Relaxed structures from a DFT study of one Cl2 molecule in amorphous SiO2 with one OH group to six Si (modelled as Si36O75H6)

They can include metastable forms, forms that only their symmetry keeps from distorting, and reference structures, such as a clean host or a free molecule. Many lattices were held, and may come from another functional. Learned potentials proposed many of the starting structures, and made any amorphous part.

A cell of the film with one added Cl2 (2 Cl, 6 H, 75 O and 36 Si atoms), relaxed in r2SCAN+rVV10:
119
Lattice="11.7475 0.0264 -0.0917 0.0264 11.8436 -0.0586 -0.0916 -0.0584 12.0127" pbc="T T T"
Si 2.809 6.502 0.067
Si 5.615 10.468 0.102
O 9.142 10.765 0.257
Si 10.014 7.445 0.413
O 1.973 7.848 0.417
O 0.511 10.012 0.449
O 2.027 5.185 0.543
O 9.634 5.895 0.598
Si 9.5 0.446 0.662
O 4.27 6.712 0.735
O 11.119 0.507 0.833
Si 10.051 4.345 0.848
O 4.957 9.315 1.014
O 6.049 11.765 0.963
Si 2.74 1.563 1.121
O 1.954 0.178 1.377
Si 0.541 11.306 1.409
O 1.845 2.795 1.616
O 11.493 4.337 1.553
Si 1.349 4.316 1.71
Si 4.778 7.881 1.733
O 8.978 3.595 1.805
O 10.48 8.091 1.81
O 4.127 1.539 1.942
O 8.902 0.954 2.083
Si 5.628 1.005 2.164
O 6.667 2.243 2.162
O 6.207 7.476 2.388
Si 8.24 2.359 2.569
O 3.608 8.029 2.85
O 7.514 9.78 2.842
O 0.306 10.868 2.944
O 1.791 5.013 3.095
H 7.01 10.568 3.1
Si 10.193 7.789 3.366
Si 7.19 8.3 3.393
O 5.732 0.181 3.572
O 8.606 7.543 3.582
O 10.981 6.441 3.771
O 8.371 2.525 4.183
Si 3.268 8.799 4.218
O 10.78 9.024 4.211
Si 0.319 9.979 4.288
O 4.157 10.132 4.27
O 1.694 9.09 4.366
O 2.279 2.899 4.548
Si 1.921 4.478 4.605
O 6.961 4.599 4.721
Si 4.833 11.512 4.744
O 6.439 8.342 4.823
O 4.966 2.677 4.912
H 5.403 3.545 4.907
O 3.55 0.623 5.14
O 9.638 4.617 5.056
Si 10.904 5.583 5.137
Si 8.28 3.776 5.218
H 6.672 5.382 5.225
Si 3.498 2.221 5.371
O 0.504 4.668 5.383
O 3.135 5.201 5.381
H 3.247 6.169 5.419
O 3.861 7.837 5.423
O 0.162 10.927 5.582
Si 5.414 7.884 5.965
O 5.811 11.278 6.008
O 10.761 6.634 6.35
O 5.865 6.397 6.436
O 8.144 3.444 6.811
O 3.086 2.5 6.925
H 0.22 3.298 6.921
O 5.515 8.926 7.174
Si 0.029 10.752 7.187
Si 6.16 10.407 7.329
O 11.363 2.923 7.469
O 5.051 4.109 7.48
O 7.749 10.242 7.506
O 10.34 10.195 7.541
O 1.175 9.699 7.607
Si 5.69 5.548 7.825
Si 10.153 6.717 7.846
O 0.26 0.327 7.94
O 9.025 7.91 7.891
Si 3.641 3.538 8.013
Si 8.332 4.227 8.233
O 9.577 5.251 8.215
O 2.267 7.4 8.194
Si 9.03 9.518 8.18
O 2.641 4.786 8.306
O 7.098 5.253 8.502
Si 0.016 1.76 8.629
O 5.49 11.102 8.626
O 4.677 6.399 8.741
Si 1.966 8.893 8.737
O 11.367 7.07 8.833
Si 3.067 6.219 8.93
O 3.429 9.531 8.984
O 3.052 0.248 9.299
O 3.854 2.738 9.405
O 8.415 3.149 9.437
O 1.309 2.162 9.517
Si 4.122 10.89 9.469
O 10.542 1.659 9.58
H 11.194 7.186 9.786
O 8.982 9.782 9.782
Si 2.768 1.68 9.979
O 1.18 8.992 10.147
Si 9.457 2.446 10.462
O 2.795 6.309 10.495
O 4.409 10.86 11.05
Cl 5.449 4.004 11.123
Si 8.366 9.643 11.268
O 6.774 9.853 11.264
O 10.101 3.591 11.41
O 11.183 7.667 11.425
O 8.835 1.341 11.481
O 2.95 1.661 11.565
Si 0.75 8.624 11.646
O 8.639 8.144 11.823
Cl 6.872 5.154 11.893

A cell of the film with one added Cl2 (2 Cl, 6 H, 75 O and 36 Si atoms), relaxed in r2SCAN+rVV10:
119
Lattice="11.7475 0.0264 -0.0917 0.0264 11.8436 -0.0586 -0.0916 -0.0584 12.0127" pbc="T T T"
Si 2.764 6.471 0.1
Si 5.592 10.447 0.109
Si 10.003 7.43 0.346
O 9.104 10.775 0.318
O 9.618 5.879 0.426
O 1.942 7.832 0.426
O 0.468 9.996 0.442
Si 9.483 0.466 0.648
O 1.965 5.168 0.585
Si 10.002 4.342 0.745
O 11.097 0.503 0.845
O 4.235 6.665 0.763
O 4.957 9.26 0.992
O 5.995 11.727 1.007
Si 2.703 1.558 1.125
O 1.935 0.154 1.307
Si 0.522 11.293 1.396
O 11.405 4.304 1.532
O 1.768 2.759 1.628
O 8.831 3.667 1.64
Si 1.263 4.279 1.724
Si 4.776 7.842 1.739
O 10.503 8.002 1.764
O 8.863 1.056 2.021
O 4.06 1.509 1.993
O 6.576 2.256 2.088
Si 5.572 0.995 2.179
O 6.211 7.444 2.389
Si 8.145 2.443 2.468
O 3.631 8.026 2.873
O 7.494 9.761 2.873
O 0.339 10.869 2.942
H 6.89 10.507 3.034
O 1.694 4.955 3.119
Si 10.225 7.751 3.328
Si 7.197 8.257 3.4
O 5.726 0.202 3.597
O 8.634 7.543 3.557
O 11.001 6.407 3.763
O 8.258 2.679 4.066
Si 3.307 8.794 4.247
O 10.837 8.984 4.151
Si 0.351 9.965 4.279
O 4.211 10.119 4.318
O 1.737 9.096 4.375
O 2.243 2.872 4.604
Si 1.896 4.455 4.631
O 6.963 4.79 4.672
O 6.47 8.282 4.842
Cl 8.836 11.384 4.758
Si 4.858 11.518 4.786
O 4.94 2.715 4.906
H 5.286 3.62 4.907
O 9.657 4.6 5.049
Si 10.905 5.584 5.148
O 3.567 0.62 5.179
Si 8.224 3.882 5.154
O 3.154 5.18 5.331
H 6.647 5.486 5.277
Si 3.491 2.217 5.403
H 3.254 6.147 5.412
O 3.891 7.82 5.447
O 0.51 4.686 5.455
O 0.181 10.89 5.585
Si 5.438 7.889 6.003
O 5.839 11.313 6.053
Cl 9.328 0.867 6.194
O 10.721 6.665 6.33
O 5.899 6.431 6.543
O 8.046 3.554 6.749
H 0.201 3.283 6.918
O 3.123 2.493 6.966
O 5.527 8.962 7.182
Si 0.069 10.73 7.193
Si 6.198 10.428 7.363
O 11.377 2.871 7.473
O 5.071 4.136 7.477
O 7.78 10.225 7.548
O 1.203 9.653 7.584
O 10.399 10.169 7.599
Si 5.713 5.551 7.908
Si 10.172 6.711 7.851
O 0.38 0.291 7.952
Si 3.668 3.562 8.029
O 9.062 7.912 7.978
Si 8.326 4.227 8.208
O 9.573 5.244 8.184
O 2.34 7.414 8.228
Si 9.069 9.527 8.231
O 2.649 4.807 8.275
Si 0.089 1.724 8.628
O 7.1 5.22 8.619
Si 2.01 8.908 8.739
O 5.547 11.118 8.671
O 11.427 6.996 8.808
O 4.698 6.356 8.861
Si 3.076 6.203 8.973
O 3.447 9.6 8.957
O 3.14 0.333 9.31
O 8.468 3.072 9.334
O 1.357 2.191 9.518
O 3.9 2.837 9.455
Si 4.154 10.935 9.479
O 10.604 1.58 9.562
H 11.259 7.14 9.758
O 9.008 9.833 9.824
Si 2.829 1.753 10.002
O 1.223 8.998 10.15
Si 9.492 2.386 10.39
O 2.749 6.245 10.53
O 4.386 10.853 11.067
O 10.111 3.547 11.334
Si 8.357 9.67 11.292
O 6.765 9.877 11.265
O 8.842 1.298 11.409
O 11.168 7.684 11.361
O 2.976 1.718 11.591
Si 0.742 8.622 11.631
O 8.623 8.166 11.825

A cell of the film with one added Cl2 (2 Cl, 6 H, 75 O and 36 Si atoms), relaxed in r2SCAN+rVV10:
119
Lattice="11.7475 0.0264 -0.0917 0.0264 11.8436 -0.0586 -0.0916 -0.0584 12.0127" pbc="T T T"
Si 2.791 6.58 0.033
Si 5.624 10.548 0.096
Cl 5.294 4.116 0.245
O 9.14 10.75 0.289
Si 9.982 7.414 0.371
O 1.897 7.879 0.396
O 0.482 10.052 0.393
O 9.607 5.857 0.491
O 2.115 5.25 0.619
O 4.278 6.956 0.554
Si 9.502 0.436 0.671
O 11.12 0.524 0.828
Si 10.063 4.333 0.813
O 6.115 11.845 0.921
Si 2.745 1.568 1.126
O 4.927 9.493 1.091
O 1.944 0.194 1.399
Si 0.535 11.313 1.395
O 11.515 4.377 1.498
O 1.874 2.825 1.608
Si 1.372 4.345 1.715
Si 4.769 8.001 1.684
O 8.98 3.598 1.783
O 10.493 8.005 1.778
O 4.135 1.513 1.944
O 8.935 0.958 2.097
Si 5.642 1.001 2.175
O 6.701 2.212 2.24
Cl 5.013 4.579 2.152
O 6.209 7.576 2.304
Si 8.277 2.359 2.588
O 3.603 8.032 2.817
O 7.567 9.812 2.932
O 0.299 10.831 2.916
O 1.741 4.999 3.138
H 7.013 10.581 3.142
Si 10.188 7.742 3.338
Si 7.196 8.308 3.373
O 8.596 7.514 3.532
O 5.708 0.127 3.552
O 10.97 6.404 3.784
O 8.426 2.536 4.199
Si 3.258 8.766 4.208
O 10.771 8.987 4.17
Si 0.305 9.946 4.263
O 4.152 10.091 4.312
O 1.684 9.061 4.356
O 2.272 2.865 4.573
Si 1.917 4.446 4.631
Si 4.827 11.482 4.748
O 6.973 4.589 4.761
O 6.433 8.265 4.798
O 4.964 2.639 4.944
H 5.402 3.502 5.004
O 9.649 4.614 5.122
O 3.545 0.592 5.157
Si 10.917 5.577 5.169
Si 8.296 3.766 5.251
H 6.693 5.37 5.273
Si 3.49 2.188 5.402
O 0.518 4.663 5.436
O 3.167 5.156 5.363
H 3.271 6.126 5.407
O 3.856 7.778 5.393
O 0.128 10.898 5.552
Si 5.403 7.857 5.952
O 5.838 11.272 5.992
O 10.774 6.644 6.366
O 5.867 6.396 6.487
O 8.131 3.415 6.838
O 3.084 2.475 6.956
H 0.202 3.341 6.954
O 5.486 8.929 7.137
Si 0.029 10.758 7.163
Si 6.172 10.39 7.31
O 11.351 2.937 7.49
O 5.033 4.109 7.47
O 7.756 10.19 7.493
O 1.188 9.714 7.573
O 10.351 10.21 7.565
O 0.281 0.343 7.889
Si 5.676 5.534 7.864
Si 10.179 6.692 7.869
Si 3.62 3.555 8.017
O 9.079 7.905 7.955
O 2.606 4.808 8.25
O 9.547 5.243 8.207
O 2.306 7.44 8.161
Si 9.047 9.517 8.203
Si 8.319 4.204 8.255
Si 0.023 1.755 8.62
O 7.068 5.202 8.563
O 5.52 11.094 8.609
Si 1.977 8.924 8.715
O 4.659 6.352 8.807
O 11.421 6.959 8.847
Si 3.031 6.223 8.915
O 3.421 9.584 8.994
O 3.116 0.324 9.255
O 1.31 2.162 9.515
O 3.841 2.838 9.452
O 8.419 3.126 9.458
Si 4.144 10.938 9.45
O 10.543 1.608 9.562
H 11.24 7.121 9.791
O 8.97 9.807 9.8
Si 2.785 1.725 9.981
O 1.151 8.999 10.104
Si 9.47 2.397 10.456
O 2.679 6.297 10.466
O 4.429 10.926 11.031
Si 8.354 9.646 11.285
O 6.761 9.86 11.28
O 10.133 3.528 11.403
O 11.127 7.702 11.37
O 8.827 1.304 11.474
O 2.936 1.638 11.565
Si 0.696 8.653 11.601
O 8.602 8.142 11.832

A cell of the film with one added Cl2 (2 Cl, 6 H, 75 O and 36 Si atoms), relaxed in r2SCAN+rVV10:
119
Lattice="11.7475 0.0264 -0.0917 0.0264 11.8436 -0.0586 -0.0916 -0.0584 12.0127" pbc="T T T"
Si 5.565 10.499 0.115
Si 2.831 6.309 0.184
Si 10.038 7.393 0.301
O 9.621 5.85 0.43
O 9.088 10.752 0.354
O 1.939 7.631 0.459
O 0.576 9.864 0.547
Si 9.562 0.413 0.718
O 4.319 6.69 0.728
Si 10.055 4.334 0.79
O 11.181 0.368 0.888
O 2.197 5.046 0.935
O 4.702 9.369 0.89
Si 2.668 1.531 0.996
O 6.085 11.663 1.106
O 2.057 0.067 1.311
Si 0.642 11.201 1.443
O 4.204 1.619 1.486
O 11.462 4.34 1.57
O 1.739 2.614 1.742
O 8.885 3.626 1.667
Si 4.721 7.953 1.669
O 10.593 7.956 1.702
Si 1.291 4.149 1.92
Si 5.544 1.014 2.142
O 9.006 1.026 2.116
O 6.214 7.745 2.245
O 6.689 2.15 2.287
Si 8.276 2.406 2.568
O 3.615 7.988 2.856
O 0.508 10.835 3.012
Cl 5.575 4.858 3.244
O 7.363 9.998 3.211
O 8.595 7.754 3.337
Si 10.189 7.775 3.252
H 6.667 10.666 3.255
O 1.586 4.633 3.417
Si 7.147 8.416 3.396
O 5.319 0.286 3.583
H 3.771 3.4 3.721
O 10.825 6.385 3.76
O 3.701 2.482 4.01
O 8.515 2.752 4.144
O 10.82 8.992 4.086
Si 3.284 8.655 4.282
Si 0.39 9.877 4.305
O 1.708 8.914 4.437
O 4.131 10.018 4.396
O 8.268 5.409 4.755
O 6.476 8.042 4.819
Si 4.585 11.504 4.809
Cl 5.883 3.905 4.958
Si 1.765 4.497 5.008
H 7.496 5.833 5.146
Si 8.774 3.938 5.235
O 10.382 4.22 5.239
Si 10.956 5.745 5.234
O 3.194 0.448 5.296
Si 2.994 2.064 5.405
O 1.579 2.905 5.421
O 3.261 4.946 5.414
O 3.909 7.66 5.441
H 3.439 5.904 5.472
O 0.2 10.754 5.639
O 0.752 5.496 5.743
Si 5.448 7.806 6.022
O 5.701 11.408 5.987
O 10.33 6.797 6.279
H 11.446 2.896 6.552
O 5.924 6.442 6.73
O 3.617 2.408 6.85
O 8.297 3.637 6.773
O 5.487 9.023 7.062
Si 0.066 10.577 7.242
Si 6.134 10.495 7.265
O 11.033 2.622 7.383
O 7.731 10.308 7.442
O 10.343 10.086 7.585
O 5.357 4.063 7.696
O 1.227 9.542 7.683
Si 10.064 6.833 7.87
O 0.314 0.164 7.964
Si 3.903 3.463 8.02
Si 5.872 5.545 8.082
O 8.871 7.942 8.094
O 2.875 4.716 8.23
Si 8.955 9.571 8.226
Si 8.524 4.253 8.278
O 9.756 5.303 8.331
O 2.464 7.307 8.413
Si 0.006 1.632 8.538
O 11.39 7.306 8.647
O 5.499 11.166 8.591
O 7.313 5.265 8.703
Si 2.087 8.821 8.829
O 3.515 9.548 9.049
O 1.391 2.261 9.089
Si 3.198 6.051 9.095
O 4.825 6.245 9.098
O 3.003 0.245 9.26
O 3.943 2.677 9.437
O 8.63 3.056 9.37
Si 4.147 10.963 9.459
H 11.318 7.316 9.621
O 10.747 1.526 9.7
Si 2.705 1.718 9.848
O 8.871 9.96 9.805
O 1.329 8.937 10.249
Si 9.607 2.356 10.466
O 2.739 5.902 10.629
O 4.494 11.084 11.028
O 11.207 7.62 11.31
Si 8.332 9.672 11.303
O 2.508 1.75 11.43
O 10.219 3.525 11.397
O 6.727 9.787 11.359
O 8.938 1.287 11.497
Si 0.797 8.505 11.691
O 8.688 8.159 11.753

A cell of the film with one added Cl2 (2 Cl, 6 H, 75 O and 36 Si atoms), relaxed in r2SCAN+rVV10:
119
Lattice="11.7475 0.0264 -0.0917 0.0264 11.8436 -0.0586 -0.0916 -0.0584 12.0127" pbc="T T T"
Si 2.817 6.306 0.127
Si 5.56 10.485 0.133
Si 9.996 7.446 0.303
O 9.104 10.785 0.275
O 1.93 7.625 0.433
O 9.611 5.897 0.453
Si 9.576 0.446 0.642
O 0.609 9.878 0.573
O 4.291 6.664 0.71
O 11.199 0.395 0.809
Si 10.03 4.365 0.755
O 2.141 5.008 0.783
O 4.791 9.329 0.966
Si 2.671 1.554 1.057
O 6.065 11.713 1.056
O 2.064 0.088 1.364
Si 0.636 11.236 1.436
O 4.203 1.659 1.547
O 11.435 4.327 1.54
O 8.848 3.64 1.603
Si 4.695 7.886 1.696
O 10.467 8.073 1.707
O 1.733 2.633 1.8
Si 1.275 4.174 1.857
O 9.023 1.042 2.046
Si 5.549 1.02 2.156
O 6.706 2.142 2.364
O 6.135 7.569 2.357
Si 8.312 2.417 2.544
O 3.527 7.948 2.828
O 7.256 9.943 2.997
O 0.441 10.897 3.002
H 6.591 10.626 3.171
O 1.597 4.777 3.304
Si 10.121 7.872 3.267
O 8.535 7.755 3.417
Si 7.075 8.396 3.395
O 5.293 0.201 3.546
O 10.881 6.541 3.756
H 4.116 3.532 4.035
O 3.876 2.598 4.1
O 8.69 2.771 4.089
O 10.685 9.129 4.093
Si 3.155 8.65 4.226
Si 0.312 9.935 4.288
O 3.925 10.053 4.292
O 1.57 8.884 4.377
O 8.256 5.388 4.651
Si 4.494 11.473 4.759
Si 1.848 4.579 4.873
O 6.399 8.225 4.855
Cl 6.175 3.66 5.137
O 10.508 4.323 5.111
Si 8.918 3.984 5.165
O 3.385 4.981 5.222
H 7.591 5.837 5.188
Si 11.08 5.838 5.192
O 3.17 0.517 5.251
O 1.623 2.991 5.277
Si 3.026 2.131 5.401
H 3.529 5.935 5.379
O 3.824 7.712 5.41
O 0.201 10.825 5.622
O 0.891 5.603 5.66
Cl 6.293 1.84 5.879
Si 5.361 7.805 5.999
O 5.559 11.195 5.966
O 10.415 6.795 6.301
H 0.01 2.838 6.536
O 5.811 6.349 6.537
O 8.545 3.713 6.736
O 3.467 2.441 6.92
O 11.228 2.667 7.232
O 5.433 8.885 7.183
Si 0.025 10.632 7.219
Si 6.047 10.382 7.292
O 7.655 10.273 7.393
O 10.278 10.175 7.514
O 1.14 9.554 7.66
O 5.314 4.048 7.782
Si 10.105 6.879 7.881
O 0.319 0.187 7.986
Si 5.833 5.558 7.968
O 8.888 7.971 8.029
Si 3.84 3.491 8.07
Si 8.565 4.344 8.236
O 2.844 4.776 8.184
Si 8.92 9.598 8.167
O 9.799 5.378 8.423
O 2.409 7.35 8.357
Si 0.02 1.683 8.492
O 7.325 5.373 8.491
O 5.459 11.129 8.6
O 11.394 7.406 8.684
Si 2.011 8.848 8.803
Si 3.194 6.123 9.023
O 4.818 6.34 8.96
O 3.432 9.59 8.996
O 1.354 2.279 9.178
O 3.014 0.294 9.305
O 8.548 3.165 9.354
O 3.883 2.748 9.505
Si 4.103 10.958 9.479
O 10.649 1.633 9.552
H 11.299 7.382 9.656
O 8.837 9.987 9.742
Si 2.681 1.748 9.913
O 1.301 8.966 10.248
Si 9.557 2.435 10.405
O 2.78 5.971 10.563
O 4.426 10.99 11.056
Si 8.317 9.703 11.248
O 10.189 3.589 11.342
O 11.19 7.658 11.343
O 6.718 9.826 11.329
O 8.944 1.33 11.433
O 2.504 1.762 11.493
O 8.659 8.182 11.686
Si 0.793 8.526 11.697

A cell of the film with one added Cl2 (2 Cl, 6 H, 75 O and 36 Si atoms), relaxed in r2SCAN+rVV10:
119
Lattice="12.1212 -0.1404 -0.359 -0.1419 11.7578 -0.3131 -0.3611 -0.3112 11.8695" pbc="T T T"
O 7.946 0.958 -0.213
O 9.261 9.582 -0.186
O 0.409 0.043 0.044
Si 1.916 0.602 0.203
Si 7.618 4.321 0.211
O 10.491 1.375 0.327
O 8.81 3.32 0.632
O 7.957 5.854 0.56
O 1.756 2.112 0.743
Si 8.98 1.715 0.769
Si 2.233 3.646 0.775
O 6.29 3.772 0.934
O 2.54 11.364 0.92
O 3.433 7.636 1.156
Si 9.76 9.24 1.311
O 11.376 9.271 1.345
O 3.732 3.602 1.353
O 1.304 4.608 1.685
O 9.394 7.727 1.746
Si 5.107 4.179 1.935
Si 8.057 6.827 1.853
O 6.864 7.936 1.871
O 5.034 5.779 2.021
O 8.789 1.196 2.284
O 0.455 7.074 2.292
O 9.118 10.328 2.318
Si 2.133 10.948 2.445
Si 3.975 6.907 2.486
O 1.645 9.415 2.635
Si 0.239 8.621 2.713
O 5.836 10.225 2.731
Si 1.232 5.757 2.826
O 8.061 5.829 3.124
Si 6.175 8.694 3.118
O 1.072 0.187 3.159
Si 9.277 0.039 3.315
O 2.734 6.215 3.26
O 5.415 3.567 3.382
O 4.77 7.938 3.438
O 3.402 11.106 3.406
O 5.602 0.979 3.669
Si 4.981 11.223 3.674
O 10.788 0.334 3.815
O 11.69 8.538 3.828
H 7.95 6.102 4.043
O 0.346 2.547 4.077
O 0.448 5.172 4.106
Si 0.197 0.952 4.262
O 3.31 2.293 4.259
Si 4.935 2.331 4.276
O 7.161 8.667 4.394
O 8.281 0.016 4.595
H 7.688 0.773 4.685
H 2.866 1.853 4.998
Si 0.24 3.862 5.011
O 10.871 3.691 5.311
Si 11.174 8.687 5.341
O 5.136 10.857 5.252
O 9.578 9.004 5.413
O 0.819 0.595 5.722
Si 8.034 8.631 5.74
H 6.002 10.73 5.671
O 5.497 2.474 5.784
O 11.488 7.318 6.141
O 1.356 3.882 6.19
Cl 3.757 8.845 6.245
O 4.672 4.861 6.316
O 7.94 7.103 6.275
O -0.115 10.015 6.397
Si 0.373 11.499 6.749
Si 10.387 4.018 6.819
O 8.936 4.729 6.841
H 4.251 5.611 6.761
O 7.361 9.651 6.832
Si 4.829 3.384 6.94
Cl 2.903 7.375 7.301
O 3.381 2.725 7.362
O 11.513 5.021 7.443
Si 8.458 6.157 7.487
O 11.456 0.31 7.56
Si 1.948 3.451 7.627
Si 11.327 6.619 7.593
O 10.372 2.692 7.737
O 1.88 -0.225 7.934
O 9.805 6.839 8.112
O 5.839 3.325 8.196
Si 11.541 1.738 8.317
O 0.887 2.502 8.387
Si 7.184 9.777 8.451
O 2.3 4.692 8.633
O 7.28 6.023 8.559
O 7.057 11.345 8.905
O 0.279 7.311 9.006
O 5.84 9.039 8.994
O 3.531 10.245 8.994
O 8.477 9.056 9.107
Si 2.085 10.925 9.074
H 7.302 5.352 9.261
O 0.906 9.856 9.359
Si 5.659 3.156 9.78
O 11.33 1.525 9.899
O 9.842 11.036 9.929
Si 4.684 9.659 9.958
Si 0.343 8.528 10.07
O 5.665 1.588 10.158
O 4.286 3.87 10.232
Si 2.884 4.676 10.152
O 10.945 8.633 10.191
Si 9.567 9.47 10.223
Si 6.496 0.256 10.542
O 6.937 3.914 10.476
O 2.25 0.257 10.601
O 3.113 6.192 10.621
O 5.343 10.883 10.808
Si 10.899 0.386 10.962
O 4.029 8.591 10.957
O 1.844 3.934 11.139
O 1.382 8.112 11.236
Si 2.895 7.557 11.451

A cell of the film with one added Cl2 (2 Cl, 6 H, 75 O and 36 Si atoms), relaxed in r2SCAN+rVV10:
119
Lattice="12.1212 -0.1404 -0.359 -0.1419 11.7578 -0.3131 -0.3611 -0.3112 11.8695" pbc="T T T"
Cl 11.145 5.956 -0.28
O 7.954 0.92 -0.18
O 9.255 9.572 -0.2
O 0.403 0.026 0.029
Si 1.913 0.579 0.192
Si 7.598 4.333 0.228
O 10.501 1.428 0.259
O 8.782 3.324 0.646
O 7.918 5.869 0.583
O 1.751 2.087 0.741
Si 8.998 1.725 0.757
Si 2.221 3.622 0.776
O 6.272 3.777 0.949
O 2.534 11.34 0.911
O 3.434 7.665 1.174
O 3.724 3.584 1.341
Si 9.754 9.249 1.301
O 11.372 9.24 1.301
O 1.311 4.579 1.708
O 9.349 7.756 1.771
Si 5.083 4.178 1.939
Si 8.015 6.852 1.87
O 6.814 7.954 1.884
O 5.001 5.777 2.033
O 8.863 1.221 2.279
O 0.452 7.07 2.274
O 9.156 10.362 2.3
Si 2.115 10.949 2.438
Si 3.955 6.915 2.504
O 1.636 9.414 2.639
Si 0.23 8.621 2.695
Si 1.219 5.746 2.825
O 5.774 10.236 2.774
O 1.031 0.177 3.113
O 8.021 5.86 3.146
Si 6.134 8.707 3.143
Si 9.303 0.062 3.326
O 2.709 6.221 3.268
O 5.389 3.561 3.382
O 3.359 11.15 3.421
O 4.744 7.93 3.485
O 5.612 0.968 3.772
O 11.653 8.541 3.793
Si 4.929 11.217 3.75
O 10.801 0.332 3.882
O 0.362 2.548 4.042
O 0.401 5.179 4.088
H 7.952 6.15 4.064
Si 0.211 0.956 4.249
O 3.311 2.283 4.292
Si 4.932 2.346 4.314
O 7.155 8.693 4.391
H 7.502 0.656 4.458
O 8.272 0.076 4.572
H 2.865 1.834 5.025
Si 0.236 3.855 4.986
O 10.868 3.628 5.284
Si 11.167 8.714 5.313
O 5.058 10.821 5.311
O 9.574 9.038 5.412
O 0.894 0.606 5.685
Si 8.031 8.658 5.732
H 5.915 10.705 5.745
O 5.504 2.591 5.797
O 11.492 7.352 6.115
O 1.359 3.911 6.152
O 7.938 7.113 6.237
O -0.096 10.038 6.339
O 4.717 5.004 6.706
Si 0.393 11.519 6.705
Si 10.39 4.013 6.777
O 8.942 4.732 6.782
O 7.353 9.657 6.836
Si 4.868 3.422 7.021
H 5.348 5.607 7.125
O 3.386 2.797 7.33
O 11.519 5.039 7.351
Si 8.473 6.156 7.434
O 11.444 0.337 7.462
Si 1.943 3.501 7.6
Si 11.335 6.628 7.552
O 10.368 2.72 7.747
O 1.871 -0.22 7.932
O 9.805 6.844 8.07
O 5.883 3.186 8.25
Si 11.552 1.739 8.263
O 0.889 2.504 8.316
O 7.241 5.977 8.453
Si 7.175 9.777 8.456
O 2.233 4.704 8.654
O 3.542 10.231 8.946
O 7.037 11.338 8.931
O 0.284 7.306 8.973
O 5.835 9.018 8.984
O 8.467 9.046 9.101
Si 2.093 10.91 9.058
H 7.287 5.344 9.191
O 0.927 9.831 9.35
O 11.38 1.47 9.838
Si 5.638 3.115 9.832
Si 4.671 9.639 9.94
O 9.827 11.034 9.917
Si 0.341 8.51 10.055
O 4.248 3.843 10.198
Cl 10.174 4.371 10.199
Si 2.848 4.661 10.151
O 10.943 8.641 10.155
Si 9.561 9.465 10.21
O 5.638 1.563 10.268
O 6.898 3.923 10.5
O 2.263 0.229 10.598
Si 6.486 0.227 10.587
O 3.105 6.159 10.667
O 5.332 10.839 10.823
Si 10.907 0.379 10.927
O 3.992 8.572 10.923
O 1.815 3.911 11.144
O 1.357 8.081 11.238
Si 2.876 7.54 11.462

A cell of the film with one added Cl2 (2 Cl, 6 H, 75 O and 36 Si atoms), relaxed in r2SCAN+rVV10:
119
Lattice="12.1212 -0.1404 -0.359 -0.1419 11.7578 -0.3131 -0.3611 -0.3112 11.8695" pbc="T T T"
O 9.303 9.828 -0.197
O 7.887 0.92 -0.128
O 0.407 0.138 0.087
O 10.435 1.533 0.124
Si 7.55 4.452 0.102
Si 1.942 0.634 0.199
O 7.949 5.974 0.457
O 8.664 3.377 0.558
Si 8.959 1.788 0.713
O 1.849 2.17 0.687
Si 2.173 3.744 0.678
O 6.143 4.067 0.743
O 2.523 11.399 0.954
O 3.523 7.292 1.162
O 3.646 3.877 1.282
Si 9.734 9.399 1.297
O 11.346 9.366 1.37
O 1.182 4.663 1.572
O 9.284 7.893 1.647
Si 8.02 6.908 1.791
Si 5.079 4.132 1.922
O 6.737 7.908 1.947
O 0.381 7.13 2.228
O 8.944 1.326 2.258
O 9.098 10.462 2.326
Si 2.09 10.971 2.467
O 5.052 5.595 2.594
Si 3.938 6.774 2.639
O 1.618 9.424 2.642
Si 1.116 5.784 2.744
Si 0.187 8.661 2.712
O 5.526 2.985 2.942
O 8.178 5.861 3.013
O 5.759 10.22 2.972
O 0.999 0.179 3.162
Si 6.073 8.654 3.225
Si 9.302 0.167 3.341
O 2.589 6.189 3.304
O 4.636 7.942 3.511
O 3.322 11.165 3.467
O 11.606 8.523 3.818
H 8.017 6.086 3.937
O 10.784 0.359 3.962
O 0.317 2.553 4.038
O 0.288 5.184 3.984
Si 4.826 11.079 3.998
O 3.374 2.336 4.237
O 5.612 0.818 4.332
Si 0.204 0.966 4.307
Si 4.994 2.322 4.298
H 7.354 0.554 4.411
O 7.097 8.562 4.472
O 8.261 0.23 4.576
Si 0.144 3.895 4.917
H 2.908 2.309 5.084
O 10.779 3.758 5.207
Si 11.112 8.756 5.333
O 9.514 9.087 5.441
O 4.791 10.447 5.481
O 5.583 3.134 5.555
O 0.907 0.646 5.74
Si 8.008 8.584 5.793
H 5.6 10.302 5.993
O 1.254 3.926 6.102
O 11.418 7.439 6.208
O 8.057 7.034 6.27
O -0.116 10.077 6.307
Si 0.476 11.496 6.739
Si 10.476 4.054 6.764
Si 4.941 3.69 6.923
O 8.983 4.65 6.942
O 4.848 5.3 6.948
O 7.255 9.495 6.936
O 3.453 3.02 7.044
Cl 8.307 1.143 7.05
O 11.576 5.112 7.32
H 5.536 5.776 7.447
Si 1.992 3.568 7.491
Si 8.511 6.102 7.514
O 11.619 0.308 7.614
O 10.738 2.749 7.636
Si 11.336 6.67 7.622
O 1.837 11.39 7.614
O 5.848 3.144 8.139
O 9.818 6.778 8.212
Si 11.806 1.762 8.292
O 1.177 2.433 8.312
O 2.238 4.778 8.539
O 7.227 5.986 8.479
Si 7.159 9.671 8.565
Cl 8.429 1.949 8.869
O 6.953 11.225 9.009
O 0.293 7.313 9.051
O 8.542 9.058 9.14
O 3.564 10.098 9.051
Si 2.14 10.84 9.103
H 7.208 5.337 9.211
O 5.874 8.899 9.207
O 0.946 9.812 9.454
Si 5.62 3.104 9.729
O 9.967 11.089 9.805
O 11.552 1.596 9.873
Si 2.853 4.7 10.035
O 4.209 3.812 10.062
Si 4.686 9.583 10.097
O 5.623 1.573 10.246
Si 0.375 8.488 10.16
Si 9.643 9.555 10.215
O 10.978 8.644 10.271
O 6.862 3.991 10.371
O 3.176 6.197 10.523
O 2.292 0.206 10.603
Si 6.436 0.221 10.622
Si 10.954 0.476 10.88
O 5.273 10.866 10.912
O 1.782 4.005 11.033
O 4.022 8.567 11.148
O 1.402 8.011 11.326
Si 2.924 7.443 11.512
